DFT results

Q: What does HSE06 give for Ti10B5CSi4 (space group Pm) (remark: doubtful: it includes the strain energy of another functional's geometry)?
A: The ΔE_mix vs. R3̄m Ti₅C₃Si₂ and R3̄m Ti₅B₃Si₂ is -7.991 meV atom⁻¹.